First-principles data

When CsCu$_{3}$F$_{12}$Na$_{4}$ [Im$\bar{3}$, no. 204] is calculated with DFT (r2SCAN), the K$_{0}$ is 45 GPa.